Simulation summary

## AlGaSb₂ in I4̄2d
r²SCAN results
mean electron mass: 0.16 m_e